Calculated properties

rhombohedral Co4CuAl3 in R-3m; SevenNet-l3i5 (machine-learned potential); lowest ω_opt(Γ) (< 0 if imaginary) 142.2 1/cm
hexagonal KVSe2 in P6_3/mmc; SG4; lowest ω_opt(Γ) (< 0 if imaginary) 44.61 1/cm
Hf2TiBi in Cmcm; PET-MAD-S 1.6 (machine-learned potential); lowest ω_opt(Γ) (< 0 if imaginary) 44.70 1/cm
trigonal K2LiCrH6 in P-3m1; WC; lowest ω_opt(Γ) (< 0 if imaginary) 73.18 1/cm
hexagonal CrGe2 in P6_222; PET-OMat-S (machine-learned potential); lowest ω_opt(Γ) (< 0 if imaginary) 102.1 1/cm
monoclinic C5H7N3O3 in P2_1/c, under 6 GPa pressure; r2SCAN+D3(BJ); lowest ω_opt(Γ) (< 0 if imaginary) 50.05 1/cm
Ag4SnSb in P4mm; r2SCAN; lowest ω_opt(Γ) (< 0 if imaginary) 45.49 1/cm
CoNiS3 in R-3; PBEsol; lowest ω_opt(Γ) (< 0 if imaginary) 170.8 1/cm
trigonal CaPb2S3 in P-3m1; PBEsol; lowest ω_opt(Γ) (< 0 if imaginary) 47.18 1/cm
tetragonal Ba2Ag2ZnO2S2 in I4/mmm; SevenNet-0+D3(BJ) (machine-learned potential); lowest ω_opt(Γ) (< 0 if imaginary) 42.84 1/cm
CsSbN2 in Fd-3m; PET-OMat-S (machine-learned potential); lowest ω_opt(Γ) (< 0 if imaginary) -207.9 1/cm
tetragonal SiO2 in I4_1/amd, initial space group I41/amd; r2SCAN; lowest ω_opt(Γ) (< 0 if imaginary) -30.91 1/cm; average high-frequency dielectric constant 1.819; long-wavelength refractive index n_∞ averaged over polarisation directions 1.349; linear birefringence (e-ray index minus o-ray index) -0.002; vs expt.: SiO2 (amorphous): electronic permittivity = 2.13 (293 K, square of refractive index); SiO2 (quartz, P3121): refractive index = 1.55 (visible range), size of the birefringence = 0.009 (amethyst quartz)
tetragonal Pd2AuAl in P4/mmm; SOGGA; lowest ω_opt(Γ) (< 0 if imaginary) 96.79 1/cm
VMoCo8 in P4/m; PBEsol; lowest ω_opt(Γ) (< 0 if imaginary) 149.4 1/cm
monoclinic V2Nb2O7 in C2/m; PET-OMat-S (machine-learned potential); lowest ω_opt(Γ) (< 0 if imaginary) 66.92 1/cm
tetragonal MnRu2Al3 in P4/mmm; PBEsol; lowest ω_opt(Γ) (< 0 if imaginary) 121.9 1/cm
GdSc2ZnN in P4/mmm; PBEsol; lowest ω_opt(Γ) (< 0 if imaginary) 90.52 1/cm
C12H14N4O6Zn in P-1; rVV10; lowest ω_opt(Γ) (< 0 if imaginary) 34.95 1/cm
tetragonal BaSr2Ti3O9 in P4/mmm, (100) in-plane biaxial strain of +1%; PBEsol; lowest ω_opt(Γ) (< 0 if imaginary) -171.8 1/cm; average high-frequency dielectric constant 6.535; long-wavelength refractive index n_∞ averaged over polarisation directions 2.556
Ni2CoAl4 in R-3m; MACE-MPA-0 (machine-learned potential) (remark: doubtful: it relaxed to a cell whose proportions differ from the given one's by over 8%); lowest ω_opt(Γ) (< 0 if imaginary) 120.9 1/cm
orthorhombic Mo4Ag3 in Fmmm; PBEsol; lowest ω_opt(Γ) (< 0 if imaginary) 21.70 1/cm
Fe7Al in I4/mmm; r2SCAN (remark: doubtful); lowest ω_opt(Γ) (< 0 if imaginary) 179.5 1/cm
monoclinic Y4SeTe5 in C2/m; r2SCAN; lowest ω_opt(Γ) (< 0 if imaginary) 44.92 1/cm
monoclinic GdY3Lu4O12 in Pm; SevenNet-0 (machine-learned potential); lowest ω_opt(Γ) (< 0 if imaginary) -76.29 1/cm
CdAl7 in Fm-3m; MACE-MPA-0 (machine-learned potential); lowest ω_opt(Γ) (< 0 if imaginary) 69.37 1/cm
cubic Laves phase YCo2; r2SCAN; lowest ω_opt(Γ) (< 0 if imaginary) 124.2 1/cm
tetragonal HfFeNiSi2 in I-4m2; PET-OMat-S (machine-learned potential); lowest ω_opt(Γ) (< 0 if imaginary) 125.8 1/cm
FeGa2 in P4/mmm; MACE-MPA-0 (machine-learned potential) (remark: not the ground state); lowest ω_opt(Γ) (< 0 if imaginary) 122.3 1/cm
tetragonal CaCuAsF in P4/nmm; PET-MAD-S 1.6 (machine-learned potential); lowest ω_opt(Γ) (< 0 if imaginary) 90.78 1/cm
orthorhombic TiCoGa2 in Cmcm; PBEsol; lowest ω_opt(Γ) (< 0 if imaginary) 108.9 1/cm
SnGe2O6 in P-31m; PBEsol; lowest ω_opt(Γ) (< 0 if imaginary) 164.1 1/cm
tetragonal Ti4FeNi3 in P4/mmm; SevenNet-0 (machine-learned potential); lowest ω_opt(Γ) (< 0 if imaginary) 68.07 1/cm